We ran PET-OMAD-S (machine-learned potential) on Pb₃CdTe₄ (Imma, no. 74) (under biaxial strain of -2.4% in the (100) plane) and found that its volume per atom is 30.5 Å^3/atom.
When Zn8S2Se3Te3 (Pm) (-1.5% biaxial strain in the (001) plane) is calculated with GLLB-SC, the hole eff. mass (directional harmonic avg.) is 0.295 m_0.
We ran PBE+D3(BJ) on AuLi (P6₃/mmc, no. 194) and found that its formation enthalpy is -0.36 eV per atom.
When CrPC (R-3m) is calculated with rev-vdW-DF2, the volume per atom is 10.9 Å^3/atom.
When ordered In₀.₇₅Al₀.₂₅N (C2/m, no. 12) is calculated with MACE-MPA-0 (machine-learned potential), the volume per atom is 11.8 Å^3/atom.
When a 2D slab of SnMgO₂ is calculated with PW91 (remark: doubtful), the electron affinity is 1.34 eV.
We ran SCAN on AuCuSn2 (C2/m) (-3% uniaxial strain along [001]) and found that its volume per atom is 19.9 Å^3/atom.
When Sc₂TaNbO₈ (P2, no. 3) (-1.2% strain applied along the [100] axis) is calculated with DFT-LDA (remark: doubtful), the hole eff. mass (directional harmonic avg.) is 2.671 m_0.